Computed values

crystal; functional; d(Ru_ads–Al_surf), shortest [Å]; shortest adsorbate-surface Ru-Ru bond length [Å]; d(P_ads–Al_surf), shortest [Å]; d(H_ads–Al_surf), shortest [Å]; ruthenium–phosphorus bond length in the adsorbate [Å]; r_max(F–P), adsorbate-internal bonds [Å]
RuH(PF3)2 adspecies on the Al termination of RuAl(100); rev-vdW-DF2; 2.52; 3.04; 2.96; 1.82; 2.19; 1.62